{"compound": "an isolated pair of neutral Mg and Ti atoms", "system": "lowest electronic state found, the interaction energy over the bare nuclei's repulsion", "method": "scalar-relativistic r2SCAN", "remark": "not checked against measurements; r2SCAN's free Ti atom has a configuration that isn't the lowest in CCSD(T)", "screening function at r = 0.8 Å": 0.0310, "screening function at r = 0.9 Å": 0.0240, "screening function at r = 1 Å": 0.0178, "screening function at r = 1.1 Å": 0.0129, "screening function at r = 1.2 Å": 0.00928, "screening function at r = 1.3 Å": 0.00680}